Simulation summary

[DFT (PBEsol)] wolframite-type NbGaO₄, (001) facet, t_film = 4.9 Å: ionization energy = 7.05 eV
[r2SCAN meta-GGA] Cr₂B (space group I4/mcm, No. 140), (100) facet, t_film = 7.6 Å (remark: doubtful): total magnetic moment per atom = 0.60 Bohr magnetons per atom
[HSE06 hybrid DFT] NbLaCa₂O₆ (space group Pc, No. 7), Cl_O defect (site 6 of 6), 1/24 substitution: calculated largest spacing between adjacent energy levels near the Fermi level = 3.656 eV, calculated energy of the lowest unoccupied state relative to the highest occupied state = 1.495 eV, cell spin magnetic moment = 1 Bohr magnetons, largest local spin magnetic moment μ_spin = 0.501 Bohr magnetons
[DFT (PBEsol)] AlGa₂N₂P (space group Imm2, No. 44): G_Hill = 78.42 GPa, modulus of elasticity (Hill average) = 198.1 GPa, VRH Poisson's ratio = 0.263, calculated Vickers hardness (empirical relation) = 11.84 GPa, longitudinal wave speed cL in a polycrystal = 7.317 km s⁻¹, transverse elastic wave velocity in the polycrystal = 4.147 km s⁻¹
[r2SCAN meta-GGA] Sn₄Cd₂Pb₂Te₃S₅ (space group Cm, No. 8) (remark: doubtful: it includes the strain energy of another functional's geometry): PbCdSn₂Te₄–PbCdSn₂S₄ mixing energy (Imma endmembers as reference) = 12.98 meV atom⁻¹
[r2SCAN meta-GGA] Tl₅Nb₂S₄Br₉ (space group C2/m, No. 12), In_Tl defect (6-fold site), 1/10 substitution: unit cell dimension a = 12.54 angstrom, lattice parameter b = 16.10 angstrom, c-axis lattice parameter = 7.270 angstrom, doped-site bond distance d_avg, averaged over the 6 nearest neighbours = 3.361 angstrom, atomic volume change ΔΩ/Ω0 = -0.195 %
[DFT (PBEsol)] MoZnO₄ (space group P2/c, No. 13), Sb_Mo defect, 1/4 substitution: cell spin magnetic moment = 0.992 Bohr magnetons, largest local spin magnetic moment μ_spin = 0.172 Bohr magnetons
[HSE06 hybrid DFT] CuAgPt₂Sc₄ (space group R3̄m, No. 166), neutral V_Pt defect, vs. pure elements, 32 atoms/cell (remark: doubtful: it includes the strain energy of another functional's geometry): E_f = 3.64 eV